DFT results

Within rVV10, NbPo<sub>2</sub>H (R3m) is found to have a ΔE<sub>f</sub> of -0.20 eV per atom.
Within r²SCAN+D3(BJ), neutral I<sub>i</sub> in iodine (I) (P2/c) (32-site supercell) (remark: doubtful) is found to have a net spin magnetization integrated over the cell of 1 Bohr magnetons.
Within HSE06, Zn substituting for Fe (next to 4 Fe and 4 Sn) in Fe3Sn (Fm-3m) (16.7% Zn) is found to have a density of states N(E) averaged over approximately E<sub>F</sub> ± 0.4 eV of 0.277 states/eV per atom, a degree of spin polarisation around E<sub>F</sub> of -34.96 %, a net spin magnetization integrated over the cell of 13.5 Bohr magnetons and a maximum spin magnetic moment on a single atom of 2.910 Bohr magnetons.
MgRh2Zn2 (P4/mbm) was studied in HSE06, where its density of states N(E) averaged over approximately E<sub>F</sub> ± 0.2 eV equals 0.209 states/eV per atom.
Ta<sub>5</sub>Ru (P4/mmm) was studied in PBEsol, where its ΔE<sub>f</sub> equals -0.18 eV per atom.
Within PBEsol+SOC, LiFeHf<sub>2</sub>O<sub>6</sub> (R3) is found to have a theoretical energy band gap of 0.80 eV.
Y2IrPdC (P4/mmm) was studied in r2SCAN, where its density of states N(E) averaged over approximately E<sub>F</sub> ± 0.4 eV equals 0.387 states/eV per atom.
a (100)-oriented TiAl<sub>2</sub> surface (Pmmn) (4.6-Å-thick slab) was studied in r2SCAN, where its WF equals 3.86 eV.
Within r²SCAN+SOC, a (110)-oriented Pt<sub>2</sub>PdCu<sub>3</sub> surface (P4/mmm) (7.7-Å-thick slab) (remark: doubtful: it includes the strain energy of another functional's geometry) is found to have a surface energy γ of 1.89 J m⁻².
A (10-10) film of MnNi5 (about 7 Å thick ({11-20} on the underlying hexagonal axes), with Co for the outermost Ni) was studied in HISS, where its theoretical energy band gap equals 0.00 eV.
Within PBEsol, a neutral As vacancy in AlB4N4As (I-4m2) (50-atom cell) is found to have a density of states N(E) averaged over approximately E<sub>F</sub> ± 0.4 eV of 0.091 states/eV per atom.
Within HSE06, Sn substituting for Al (site 1 of 2) in Al4AsSb3 (I-42m) (1 in 16) is found to have a theoretical width of the largest electronic gap close to E<sub>F</sub> of 1.030 eV and a theoretical HOMO-LUMO gap of 0.000 eV.
Within OFR2, Bi substituting for Se (site 3 of 4) in MgCd5Se4Te2 (P3m1) (1 in 12) (remark: doubtful: it includes the strain energy of another functional's geometry) is found to have an energy of substitution of 2.55 eV.
Within HSE06, a (100)-oriented BeCdSe<sub>2</sub> surface (Pmn2<sub>1</sub>) (7.8-Å-thick slab) is found to have a theoretical energy band gap of 3.12 eV.
CeOsSi<sub>3</sub> (I4mm) was studied in PET-OMat-S (machine-learned potential), where its volume per atom equals 17.7 A^3/atom.
Within PBEsol, the (100) surface of CsRb2MgBr5 (Immm) (5.2 Å film) is found to have a surface energy γ of 0.14 J m⁻².
Within PBEsol, Cd<sub>Li</sub> in Li<sub>2</sub>MnBr<sub>4</sub> (Cmmm) (substituted fraction x = 1/8) (remark: doubtful) is found to have a net spin magnetization integrated over the cell of 19 Bohr magnetons.
Within LDA (VWN), CoPt<sub>4</sub>Ni<sub>4</sub> (I4/mmm) is found to have a magnetic moment per atom of 0.62 μB/atom.
InGaSe<sub>2</sub> (Imm2) was studied in LDA (remark: doubtful: it includes the strain energy of another functional's geometry), where its ΔE<sub>f</sub> equals -0.51 eV per atom.
Rh2NiAl (P4/mmm) was studied in mBEEF, where its density of states N(E) averaged over approximately E<sub>F</sub> ± 0.4 eV equals 0.854 states/eV per atom.
Within mBEEF, a (110)-oriented HfPdNi surface (I4mm) (4.6-Å-thick slab) (remark: doubtful: it includes the strain energy of another functional's geometry) is found to have a surface energy γ of 1.47 J m⁻².
Within PBEsol, neutral Rh<sub>La</sub> in La<sub>3</sub>Rh<sub>2</sub>AgIn<sub>3</sub> (P31m) (pure-element reservoirs, 27-atom supercell) is found to have a defect formation enthalpy ΔH<sub>f</sub> of 2.58 eV.
Within r2SCAN, Cl<sub>Se</sub> (next to 3 Cd and 1 Zn) in Cd<sub>3</sub>ZnSe<sub>2</sub>Te<sub>2</sub> (Pm) (substituted fraction x = 1/8) is found to have an energy of substitution of 0.83 eV.
Within PBEsol, neutral V<sub>Ge</sub> in Rh<sub>2</sub>Ga<sub>2</sub>Ge (P-3m1) (pure-element reservoirs, 30-atom supercell) is found to have a defect formation enthalpy ΔH<sub>f</sub> of 2.15 eV.